Task: estimate the LAK on r2SCAN geometries result for an O atom (bonded to 3 In at 2.06 to 2.13 Å) in amorphous InGaZnO4 (a-InGaZnO4) (defect-free, melt-quenched sample 4) (remark: such values missed their lab check; a learned potential made the glass).
Answer: ¹⁷O quadrupolar coupling constant C_Q 4.27 MHz